{"compound": "bare RuAl(110) surface", "system": "ordered monolayer of the amine C10H6F17N (R-NH2 → RNH2*, R = 1H,1H,2H,2H-perfluorodecyl), surface density 3.19 molecules per nm², 2 in each cell", "method": "rev-vdW-DF2", "remark": "this kind of calculation missed its lab check; r2SCAN+rVV10's magnetism here may be an artefact; such tilts were far too large", "mean tilt of the tails from the surface normal [degrees]": 35}